Ge(110) surface with each topmost Ge atom bonded to one H atom, etch step (*Ge)(*GeH)2GeH + H2(g) → (*Ge)(*GeH)GeH2 + *GeH2 (H2 breaking the Ge-Ge chain bond), periodic slab with a lateral area of 1.36 nm²
functional: rev-vdW-DF2//r2SCAN+rVV10
remark: r2SCAN+rVV10 missed its lab check on barriers
energy barrier from the adsorbed reactants to the transition state: 2.70 eV
barrier height relative to the separated reactants: 2.66 eV
Ea,rev: 1.66 eV

gas-phase reaction GeMe3(vinyl) → GeHMe3 + C2H2
functional: CCSD(T)//PBE0-D3(BJ)
remark: not checked against measurements
ΔH_298K for the reaction: 163.1 kJ mol⁻¹

the gas-phase silylation ZrCl4 + SiH2Cl2 → Zr(SiHCl2)Cl3 + HCl
functional: ωB97X-D3(BJ)
Δ‡S at 298 K and 1 bar (singlet PES, referenced to separated reactants): -158.7 J/(mol K)
zero-point vibrational energy contribution to the enthalpy of activation from separated reactants along the singlet path: -4.5 kJ mol⁻¹

adsorbate-free monoclinic WO3(001) surface, ordered monolayer of the thiol C18H38S (R-SH → RS* + H*, R = octadecyl, H* on a surface anion), 1.84 molecules/nm², 1 per cell
functional: r2SCAN+rVV10 on rev-vdW-DF2 geometries
remark: not checked against measurements; protons moved, so the layer isn't quite the equation's product
per-molecule reaction energy ΔEr (from the uncoated surface and gaseous reactant, ΔEr < 0 favorable): -2.39 eV

CH3CNHCH2/δ-Ni2Si(100) (Ni-terminated, axes b < a < c)
functional: rev-vdW-DF2
remark: this method missed its lab check
energy of formation from CH4(g), NH3(g) and H2(g): 2.65 eV

O at an interstitial site in amorphous Ga-Zn oxide (Ga:Zn = 5:1 at. ratio), site that forms a peroxide in charge state 0, with one O bonded to Ga at 2.00 Å and Zn at 2.32 Å and the other to Ga at 1.89 and 1.93 Å
functional: HSE06 (relaxed in HSE06)
remark: a learned potential made the glass; not checked against measurements, and a related check on crystals missed; one site in one model
(-/0) thermodynamic transition level below the conduction band edge: 1.15 eV
(2-/-) thermodynamic transition level below the conduction band edge: 2.29 eV
(2-/0) thermodynamic transition level above the valence band edge: 1.65 eV
(-/0) thermodynamic transition level above the valence band edge: 2.22 eV
(2-/-) thermodynamic transition level above the valence band edge: 1.08 eV

(10-14) surface of CoCl2 with one extra CoCl2 unit, reaction Co(CH3)* + Cl* → CoCl(CH3)(g) at the added Co atom (originally bonded to 4 Cl), lateral cell area of 1.49 nm²
functional: r2SCAN+rVV10
remark: not checked against measurements; another spin state is close in energy
energy required for desorption of the etch product: 1.56 eV

ordered Hf0.5Zr0.5O2 (space group No. 7), (N_O + C_O) complex, polar orthorhombic phase, Hf and Zr in alternate (001) planes, charge +1, on the O site with 2 Hf at 2.12 to 2.24 Å and 2 Zr at 2.15 to 2.26 Å and the O site with 2 Hf at 2.13 to 2.25 Å and 2 Zr at 2.13 to 2.26 Å, atom: N with 1 C at 1.32 Å, 2 Zr at 2.17 to 2.22 Å and 2 Hf at 2.39 to 2.71 Å, part of the defect
functional: PBEsol ΔSCF on r2SCAN geometries
remark: such values missed their lab check
N 1s binding energy minus that of nitrogen substituting for oxygen in charge state -1: 2.71 eV

gaseous Ta(NH2)2, name: diamidotantalum
functional: ωB97M-V//ωB97X-D3(BJ)
remark: not checked against measurements; a ground state's spin is unsure
adiabatic ionisation potential (AIP): 6.50 eV

IGZO (ZnInGaO4) (space group No. 160), Au_Zn defect, ordered host, defect charge +1, defect density 1E20/cm³, carrier scattering of phonons omitted, direction-averaged
functional: PBEsol (partly with r2SCAN force constants) + T-matrix and Boltzmann transport
remark: the same calculation in r2SCAN missed its lab check on dopants that give free carriers; the defect's scattering is probably a little low; the real, disordered material conducts heat much less well; probably a little high, from the phonon mesh
drop in κ_lat at T = 300 K: 29 %
Δ(1/κ) at 300 K: 18 m K/kW

the reaction H2O* → OH* + H* on Ru(0001) precovered with 1.9 (EtCp) per nm², 1.59 nm² cell
functional: RPBE//rev-vdW-DF2
remark: the reactant is unbound in this method, so this means little
activation energy from the adsorbed reactant: 0.72 eV

aqueous cleavage of the Si-O bond of Si(OH)-O at a corner of the cage Si4O6, whose other corners bear H (a cluster model of SiO2) by HF, 3 extra explicit H2O, [etchant] = 1 M, associative pathway
functional: ωB97M-V/SMD//B3LYP-D4
remark: this method missed its lab check
free energy of the pre-reaction complex with respect to the isolated reactants at 25 °C: 28.5 kJ mol⁻¹
ΔG of TS1 for Si-F bond formation at 25 °C with respect to the separate reactants: 43.7 kJ mol⁻¹
free energy of the adduct intermediate relative to the isolated reactants at 25 °C: 26.0 kJ mol⁻¹
G_rel of the product complex (25 °C, reference: infinitely separated reactants): -59.3 kJ mol⁻¹

gaseous ScCl3(SMe2), name: trichloro(dimethyl sulfide)scandium
functional: binary-encounter-Bethe (BEB) theory on Hartree-Fock orbitals with an ωB97M-V threshold
remark: not checked against measurements; Hartree-Fock's electronic state may differ from DFT's
electron-impact total ionization cross section (TICS) at 100 eV: 20.2 Å²
electron-impact total ionization cross section (TICS) at 200 eV: 15.8 Å²
electron-impact total ionization cross section (TICS) at 500 eV: 9.11 Å²
electron-impact total ionization cross section (TICS) at 1000 eV: 5.49 Å²

initially clean W(110) after adsorption of 3.5 F atoms per nm², reaction HF(g) → F(surface) + 1/2 H2(g), lateral cell area of 0.85 nm²
functional: RPBE//r2SCAN+rVV10
remark: r2SCAN+rVV10 missed its lab check
average reaction energy from zero to this coverage: -0.84 eV

gaseous TiCp(NH2)⁺, doublet, cation of: amido(cyclopentadienyl)titanium
functional: ωB97X-D3(BJ)
Ti partial atomic charge (Hirshfeld): 0.76 e
cyclopentadienyl Hirshfeld charge q(Cp): 0.29 e
net Hirshfeld charge on the amido (NH2) group: -0.05 e
Hirshfeld spin population on the Ti atom: 0.97
Hirshfeld spin population of the cyclopentadienyl (Cp) group: 0.04
Hirshfeld spin population ρs(amido): -0.02

amorphous oxide of In and Zn in the atomic ratio 5:1, Zn atom (bonded to 4 O; 2.60 Å from the defect) at an O vacancy (charge 0; the missing O was bonded to 1 In and 2 Zn; nearest metals In at 1.7 Å, Zn at 1.7 Å, Zn at 2.6 Å, In at 3.5 Å and In at 3.6 Å)
functional: HSE06 on r2SCAN geometries
remark: such values missed their lab check; a learned potential made the glass
⁶⁷Zn quadrupole coupling C_Q (eQV_zz/h): -27.2 MHz

C2H2* dissociation to CHC* + H* at the (111) surface of rhodium
functional: RPBE//rev-vdW-DF2
remark: not checked against measurements
reaction energy with each species adsorbed separately: 0.39 eV

bare RuAl(110), surface Ru atom (bonded to 6 Al and 4 Ru, and to 2 Cl of the adsorbate; 0.2 Å above the adsorbate-free surface's top heavy atom) beside reacted SOCl2 (split into OS (on Al and Ru) and 2 × Cl (on Al and Ru)), coverage 1.00 per nm²
functional: PBEsol ΔSCF on r2SCAN+rVV10 geometries
remark: its lab check passed, but had no case like this; its calibration, in a metal, may not carry over; other products may be lower
Fermi-referenced Ru 3d5/2 XPS binding energy calibrated to a single measured peak: 278.85 eV

bixbyite diindium trioxide (space group No. 206), V_In defect, charge 0, spin 1/2, on the In site with 6 O at a mean 2.19 Å, about C2 symmetry, nucleus: In with 6 O at 2.13 to 2.47 Å, 2.47 Å from the atom with the most spin, mean of 2 alike
functional: HSE06
remark: the isotropic part lacks core polarization
smallest-magnitude principal value of the ¹¹⁵In hyperfine tensor: -30.2 MHz
A(¹¹⁵In) principal value (second largest in magnitude): -31.8 MHz
¹¹⁵In HFC tensor principal value of greatest magnitude: -32.3 MHz

CuAu-I Ga0.5Al0.5As, Au_Ga defect, ordered phase of the alloy, optimal growth conditions for incorporation, chemical potentials of 0 eV (Au) and -0.83 eV (Ga) relative to their elemental references
functional: r2SCAN with HSE06 band edges
remark: not checked against measurements
formation energy at the VBM for charge state 0: 1.73 eV
formation energy at the VBM for charge state -1: 2.34 eV
formation energy at the VBM for charge state -2: 3.39 eV
defect formation energy E^f for a mid-gap Fermi level: 1.42 eV

Cl_Si substitutional defect at the (111) twin boundary in MnP-type NiSi, ground-state solute position, one solute per 1.14 nm² of boundary
functional: r2SCAN
shortest Cl-Ni distance from the solute: 2.25 Å
shortest Cl-Si distance from the solute: 2.92 Å
V_Voronoi of the Cl solute: 14.3 Å³

Ir(111) with an adatom, reaction Ir(acac)* → Ir(acac)(g) at the added Ir atom (originally bonded to 3 Ir), 1.59 nm² cell
functional: r2SCAN+rVV10
remark: not checked against measurements
energy required for desorption of the etch product: 5.68 eV

gas-phase reaction Si(NH2)3(NMe2) → Si(NH2)2(NMe2) + NH2
functional: ωB97M(2)//PBE0-D3(BJ)
remark: not checked against measurements
bond strength as the dissociation enthalpy at T = 298 K: 477.3 kJ mol⁻¹

gas-phase dissociation Hhfac⁻ → CF3CCHC(O)CF3⁻ + OH, parent molecule: hexafluoroacetylacetone (enol)
functional: ωB97M-V//ωB97X-D3(BJ)
remark: not checked against measurements
D(0 K): 3.77 eV

amorphous oxide of In and Ga in the atomic ratio 1:2, O atom (neighbours Ga at 1.83 Å (which has 4 O), Ga at 1.89 Å (3 O), Ga at 1.92 Å (5 O); 3.07 Å from the defect) at an O vacancy (charge +1; the missing O was bonded to 1 In and 3 Ga; nearest metals Ga at 1.8 Å, Ga at 1.8 Å, Ga at 2.3 Å, In at 2.8 Å and Ga at 3.1 Å)
functional: HSE06 on r2SCAN geometries
remark: a learned potential made the glass; this form is never the stable one in HSE06
s-orbital spin population in the atom's PAW sphere: 0.005 electrons
l = 1 projected spin population in the atom's PAW augmentation sphere: 0.042 electrons

cristobalite-like GeSe2 (space group I-42d), interstitial Si
functional: G0W0 from r2SCAN + r2SCAN+rVV10 relaxation energies
remark: a lower state may be missing; not converged with the cell's size; not checked against measurements
(+/2+) thermodynamic transition level above the valence band edge: 1.00 eV
(0/+) thermodynamic transition level above the valence band edge: 1.20 eV
(-/0) thermodynamic transition level above the valence band edge: 1.56 eV

the reaction CH3C(O)CHC(O)CH2O* → CH3C(O)CHC(O)CHO* + H* on Cu(111)
functional: harmonic transition-state theory on rev-vdW-DF2
remark: this method missed its lab check on barriers
log10 k_fwd (s⁻¹) at 200 °C: 5.7
log10 k_fwd (s⁻¹) at 300 °C: 7.0
log10 k_fwd (s⁻¹) at 400 °C: 8.0
log10 kb (s⁻¹ per site, unit coverages) at 300 °C: 9.0

polar orthorhombic (Pca21) Hf0.5Zr0.5O2 with Co on 3.12% of the cation sites and compensating vacancies on 1.56% of the O sites, relaxed lattice parameters and positions (zero stress), one Zr16Hf15CoO63 SQS, no configurational averaging
functional: PBEsol
remark: not checked against measurements
arithmetic mean of the Voigt and Reuss bulk moduli: 203 GPa
Hill-averaged shear modulus: 100 GPa

second transition state in the aqueous oxidation of the Ge-Ge bond of GeH(GeH3)(OH)-GeH3 (a cluster model of germanium) by H2O2, 3 further explicit waters, etchant at 1 mol/L, multistep oxidation; at this point: Ge-O forms, Ge-Ge breaks and O-O breaks
functional: B3LYP-D4/C-PCM
germanium–germanium separation along the bond to the leaving group: 2.540 Å
modulus of the imaginary frequency ωi: 493 cm^-1

bilayer of WSSe (S-W-Se from the bottom) on MoSSe (Se-Mo-S from the bottom) midway between AbA BcB and AbA CaC stacking, stacking notation starts at the bottom, capitals mark anions, common in-plane lattice imposed on the layers
functional: HSE06-D3(BJ) on r2SCAN+rVV10 geometries
remark: not checked against measurements; sensitive to the layer spacing, which this method didn't relax
relative stacking energy (AbA BcB set to zero): 24.66 meV per unit cell

a-SiO2 (4.1 OH/nm²), PH3 adsorbed, A = 1.45 nm², P = 10 Pa
functional: transition-state theory on optB88-vdW//r2SCAN+rVV10
remark: not checked against measurements; one patch of a glass that a learned potential made; the slab has a lower form
base-10 logarithm of the equilibrium fractional coverage of the intact adsorbate at 250 °C, without reactions: -5.9

the aqueous cleavage of the Si-O bond of SiF3-OSiH3 (a cluster model of SiO2) by HF, 3 further explicit waters, etchant at 1 mol/L, associative path
functional: r2SCAN-D4/SMD//B3LYP-D4
remark: this method missed its lab check
free energy of the fourth transition state (Si–O bond breaking with hydrogen transfer) with respect to the isolated reactants at 25 °C: 21.6 kJ mol⁻¹
G_rel of the product complex (25 °C, reference: infinitely separated reactants): -3.2 kJ mol⁻¹